Calculated properties

Within PBEsol ΔSCF on r²SCAN+rVV10 geometries, an F atom (in F3Si; bonded to Si; one of 2 alike) of reacted SiF4 (split into F3Si (on O and Zr) and F (on Zr)) on clean m-ZrO2(-111) (0.75 nm⁻² coverage) (remark: its lab check passed, but had no case like this; other products may be lower) is found to have a F 1s core-electron binding energy (CEBE) from the adsorbate-free substrate's vacuum level on a scale anchored to one measured line of 692.49 eV.

a (001) superlattice of rutile TiO2 and SiO2 (2 and 1 cation planes in turn, stress-free, space group P21/c, the ideal rutile cell's axes a ≤ b, single domain at 0 K and fixed strain) was studied in r²SCAN+rVV10 with PBEsol's Born charges and ε∞ (remark: this method missed its lab check; undoped rutile TiO2 comes out much too soft), where its k value normal to the layers between fields of ±1 MV/cm equals 52.9, its out-of-plane ΔP at E = 1 MV/cm equals 4.59 μC cm⁻² and its stored energy density ∫E dP from 0 to 1 MV/cm normal to the layers equals 2.30 J/cm³.

Within HSE06, a near-interface Si dangling-bond defect (two Ge neighbors, one Si neighbor) in HfO2/SiO2/strained Si0.75Ge0.25(001) (lattice-matched in plane to Si) (depth 0.6 Å in Si0.75Ge0.25, interface 4 = lower (001) Si0.75Ge0.25 face meeting SiO2) (remark: one site in one model; one charge is only metastable; this method failed its lab check on Si and SiC) is found to have a Franck–Condon (vertical) charge transition level, +1 → 0, above the Si0.75Ge0.25 valence band edge of 0.07 eV, a structural relaxation energy after vertical charging, q = +1 to q = 0 of 0.38 eV and a total mass-weighted displacement, +1/0 of 3.5 amu^½ Å.

Antisite Ru on the Al sublattice in tetragonal Ru2Al3 (space group I4/mmm) (Al 2a site) was studied in RPBE + dilute-defect thermodynamics (remark: not checked against measurements), where its effective defect formation energy in the stoichiometric compound at low temperature equals 1.73 eV.